DFT results

Si₃P₄ (I-42m), (001) surface plane; r2SCAN meta-GGA; E_vac − E_VBM 5.47 eV
chalcopyrite BeSnAs₂ (I-42d), (110) surface plane; r2SCAN+rVV10; electron affinity (semilocal DFT) 4.17 eV; E_vac − E_VBM (semilocal DFT) 5.11 eV
Ti₃Ir₃Al₂ (R-3m); r2SCAN meta-GGA; largest atom-resolved magnetic moment 0.35 μ_B; saturation magnetization 0.16 T; absolute spin polarisation at the Fermi level 22 %; energetic preference for ferromagnetism over the lowest-lying alternative ordering 7 meV per magnetic atom
Na₃PdAs₃ (C2/m), (001) surface plane; the study of adsorption in BEEF-vdW (on RPBE's structures); Bayesian error estimate for the OH adsorption energy (BEEF-vdW) 0.28 eV; Bayesian error estimate for the OOH adsorption energy (BEEF-vdW) 0.42 eV; spread of the binding energy difference between adsorbed OH and OOH across the BEEF-vdW ensemble 0.19 eV
La3Pd4 (R-3), (11-20) surface; r2SCAN+rVV10; vacuum work function 3.37 eV
Ca2Cu2Si (C2/c), (110) surface; r2SCAN meta-GGA; surface formation energy 0.82 J/m2
Ag₄TeO₅ (C2/c), neutral vacancy on the oxygen sublattice (V_{O}), O-rich; r2SCAN meta-GGA; formation energy E_f 1.40 eV
rhombohedral double perovskite Ba₂BiSbO₆; r2SCAN meta-GGA; heat of formation -2.23 eV atom⁻¹